First-principles data

Crystal; System; Method; Remark; Closest nonbonded contact between adsorbate F and surface H [Å]; Largest Δd(S-F) on adsorption [Å]
SF6 adsorbed on θ-TaN(0001), with a full layer of NH in the places of the next N; coverage 1.12 per nm², intact; r²SCAN+rVV10; "an idealized termination; at best metastable, as a reacted form is lower in r2SCAN+rVV10"; 2.52; 0.003